First-principles data

Sc2HfZrN4 (No. 123) was studied in GGA-PBEsol, where its phonon-limited resistivity along the most conductive direction at 300 K equals 8.97 μΩ cm, its ratio of the resistivity along the least conductive direction to that along the most conductive equals 1.06 and its resistivity of a square wire of width 8 nm at 300 K equals 17.8 μΩ cm. Cs2NaAlP2 (Ibam) was studied in HSE06, where its computed direct gap Eg^dir equals 2.51 eV. NaBeSi2P (No. 156) was studied in HSE06, where its computed energy band gap equals 1.19 eV. NbFeRu2 (No. 123) was studied in r²SCAN, where its ρ equals 9.98 g cm⁻³, its energy relative to competing phases equals 31 meV per atom, its atomisation energy per atom equals 6.12 eV per atom and its density of states at the Fermi energy equals 0.37 per eV per atom. Li2IrH (Immm) was studied in r²SCAN, where its E_f equals -0.21 eV per atom. Within r²SCAN+rVV10, Rb2ZrOCl4 (No. 123) is found to have an average volume per atom of 28.0 Å3/atom. HgGaBSe4 (No. 7) was studied in r²SCAN+rVV10, where its average volume per atom equals 23.1 Å3/atom. Within PBEsol, from the optical spectrum, SrYS2 (No. 166) (wavelength: 633, thickness: 10) is found to have a plasma frequency of the conduction electrons of 4.63 eV.